- bismuth sulfochloride [No. 11]: a fit to the RPA's screening (on r2SCAN's bands) screening wave vector 1.21 Å⁻¹